WSe₂ in the monolayer limit, one impact of a neutral 5 eV H atom, incident along the normal, on a line that passes 0.51 Å from Se at the top and 1.48 Å from W 1.7 Å below the top, slab at 0 K; r2SCAN molecular dynamics (remark: the error in the total energy is over a tenth of the energy lost; one trajectory, not a mean); kinetic energy of the atoms that stay (at the run's end, after 95 fs) 0.05 eV; gain in potential energy (at the run's end, after 95 fs) 0.08 eV; energy carried off by the damping that stands for the surrounding solid (at the run's end, after 95 fs) 0.00 eV
α-quartz SiO₂(0001) (9.7 geminal silanols per nm²) with 9.7 OH per nm² replaced by F, one impact of a neutral 25 eV Ar atom, incident along the normal, on a line that passes 1.19 Å from F 1.3 Å above the top and 1.39 Å from Si at the top, slab at 0 K; r2SCAN molecular dynamics (remark: one trajectory, not a mean); kinetic energy of the atoms that stay (at the run's end, after 310 fs) 6.54 eV; gain in potential energy (at the run's end, after 310 fs) 7.32 eV; energy carried off by the damping that stands for the surrounding solid (at the run's end, after 310 fs) 7.87 eV